DFT results

PbAl₆P₆Se₂S₂₄ (No. 1)
functional: r2SCAN+rVV10
net magnetic moment: 0.00 μB per atom

Ca4LaBiTa2O12 (R3)
functional: r²SCAN
net magnetic moment: 0.00 μB per atom

Cu2ZnGeTeS3 (Cm)
functional: r²SCAN
bulk modulus: 73 GPa

HfZrN₂ (No. 194)
functional: r²SCAN
formation energy: -1.91 eV per atom

LaNb3O6 (P6322), temperature: 300
functional: Boltzmann equation in r2SCAN
mean lattice thermal conductivity at 300 K by the Boltzmann equation in r2SCAN: 26.35 W/(m K)
lattice thermal conductivity in r2SCAN at 300 K in the worst direction: 9.75 W/(m K)
ratio of the lattice thermal conductivity in r2SCAN at 300 K in the best direction to that in the worst: 3.6
mean width of the phonons, as a share of their frequency, in r2SCAN at 300 K: 0.5 %
share of the lattice thermal conductivity that is tunnelling between modes at 300 K by the Boltzmann equation in r2SCAN: 1.38 %

MnTi₂O₅ (No. 9)
functional: r2SCAN+U
volume: 10.9 Å³ per atom

AgSi₂As₃ (No. 36)
functional: r2SCAN with the gap of HSE06, with independent particles
film's extinction coefficient k at 365 nm: 2.13
film's refractive index n at 365 nm: 3.83

AlSeBr (R3m)
functional: r2SCAN+rVV10
formation energy: -1.12 eV per atom

Mg₃As₂ (No. 206)
functional: r2SCAN+rVV10
shear modulus: 31 GPa
Young's modulus: 77 GPa

Ca4HfTi3Si4O20 (P-1)
functional: PBE0
static dielectric constant: 28.1

ZnSb2O6 (P42/mnm)
functional: r²SCAN
bulk modulus: 197 GPa

Mn₃Al₂Si₄ (No. 63)
functional: r²SCAN
bulk modulus: 134 GPa

Ru2VO6 (P42/mnm), double counting: following, bands: r2scan, kelvin: 600
functional: r2SCAN+DMFT at 600 K
resistivity's change with a tenth of the assumed scattering rate: 61 %

Ba4Mg2B3C9O15N9 (R3), gap: HSE06, wavelength: 589, thickness: 500
functional: r2SCAN with independent particles and HSE06's gap, where absorption reaches 1 per μm
photon energy at which absorption reaches 1 per μm: 5.86 eV

KMn₂HTe₂ (No. 123)
functional: r2SCAN+rVV10
bulk modulus: 32 GPa

RbAu (No. 225)
functional: r2SCANh
calculated band gap: 2.91 eV

Sr₂Ir (No. 225), (211) surface plane
functional: r²SCAN
surface energy: 0.47 J/m²

ScAl₄ (No. 65)
functional: r²SCAN
ratio of the second-greatest to the greatest of the three principal plasma energies: 0.84
share of sunlight that a flat surface absorbs: 32 %
transmittance of daylight through a film 10 nm thick: 12 %
plasmonic quality −ε1/ε2 at 350 nm: 0.64
reflectance at 350 nm: 64 %
contrast of the reflectance between polarisations at 350 nm: 4 points

CoMn₂O₃ (No. 131), temperature: 300
functional: r2SCAN+U
share of the heat-carrying phonons' scattering that is by four-phonon collisions at 300 K by the Boltzmann equation in r2SCAN+U: 23.1 %
free path beyond which half of the heat is carried at 300 K by the Boltzmann equation in r2SCAN+U: 31.9 nm

PbLa2S4 (I-42d)
functional: r²SCAN
density: 5.95 g/cm³
energy above competing phases: 14 meV/atom
cohesive energy: 5.19 eV/atom

scheelite-type YCrO₄
functional: r²SCAN
formation energy: -2.83 eV per atom

Sn₂SbSe (No. 166)
functional: r2SCAN+rVV10
bulk modulus: 58 GPa

Sc₆Ni₁₈Ge₁₁ (No. 71)
functional: r2SCAN, quasi-harmonic to first order
mean linear thermal expansion at 300 K by r2SCAN: 12.6 10⁻⁶/K
mean linear thermal expansion from 300 to 1000 K by r2SCAN: 13.4 10⁻⁶/K
mean Grüneisen parameter at 300 K by r2SCAN: 2.03
thermal pressure coefficient at 300 K by r2SCAN: 6.01 MPa/K

Bi₂Co₃O₉ (No. 197)
functional: r²SCAN
calculated least direct gap: 0.26 eV

Pd₂Cd (No. 166)
functional: rev-vdW-DF2
volume: 16.3 Å³ per atom

Ca₄ZnSi₇ (No. 42)
functional: r²SCAN
bulk modulus: 65 GPa

YTe₂ (No. 129)
functional: r2SCAN+rVV10
remark: with spin-orbit coupling
energy above competing phases: 41 meV/atom

CoGe (No. 191)
functional: r²SCAN
net magnetic moment: 0.00 μB per atom

Zn6Ge5SiAs12 (C2)
functional: r²SCAN
bulk modulus: 71 GPa

W₃B₄ (No. 65)
functional: PBEsol
volume: 10.2 Å³ per atom

TiNi2Zn (Fm-3m)
functional: r²SCAN
net magnetic moment: 0.00 μB per atom

Sc₃As₂Se (No. 71), (010) surface plane
functional: r²SCAN
surface energy: 0.67 J/m²